PBEsol run on InNZr2 in #160 finished: D(E) averaged from about 0.2 eV below to about 0.2 eV above E_F = 0.440 states/eV per atom, average band velocity magnitude at E_F = 3.832 10⁵ m/s, G_VRH = 84.80 GPa, modulus of elasticity (Hill average) = 212.3 GPa, c11 = 258.3 GPa, c12 = 73.60 GPa
vdW-DF-cx run on Cu2STe2 in #12, +1.5% isotropic strain within the (001) plane finished: calculated energy band gap = 0.00 eV
LDA (VWN) run on Sr2PtZn in Amm2 finished: D(E) averaged from about 0.2 eV below to about 0.2 eV above E_F = 0.562 states/eV per atom, average band velocity magnitude at E_F = 4.603 10⁵ m/s
r2SCAN run on ClLiO4 in #121 finished: E_f = -0.63 eV/atom [experimental value: ClLiO4 (Pnma): formation enthalpy = -380.7 kJ/mol (298 K)]
SevenNet-0 (machine-learned potential) run on SScTi in #129 (remark: without LO-TO splitting) finished: ω_max(Γ) = 276 cm^-1
PBEsol+DMFT run on Rb2MnCl4Br2 in I4/mmm, on the lattice of K2MnCl4Br2 finished: long-time d-shell moment in the paramagnet (maximum over sites) = 3.290 Bohr magnetons, maximum instantaneous local moment of a d shell = 3.499 Bohr magnetons
PBEsol run on gamma-O2Te, uniaxial strain ∥ [100]: -3.6%, transverse dimensions constant finished: strain energy per atom = 3.193 meV/atom, stress along the uniaxial loading direction (positive for tension) = -1.900 GPa
r²SCAN0 run on BaMg2N2 in #164, at p = 9 GPa finished: calculated direct band gap = 3.111 eV
HSE06 run on CoGa2Se4 in #121, biaxially strained by +1.5% in the (001) plane, cell otherwise fixed finished: highest phonon frequency at q = 0 for the cell used in the calculation = 288.0 cm^-1, largest atomic spin magnetic moment = 2.598 Bohr magnetons, strain energy per atom = 3.665 meV/atom, half-trace of the in-plane stress tensor (compression negative) = 1.527 GPa
PBEsol run on Bi4GdLa3Y4 in #12 finished: E_f = -0.73 eV/atom
PET-OMat-S (machine-learned potential) run on CdSe2TeZn2 in #156 finished: E_f = -0.55 eV/atom
HSE06 run on AuY in #194 finished: lowest zone-center optical phonon frequency (negative if imaginary) = 70.83 cm^-1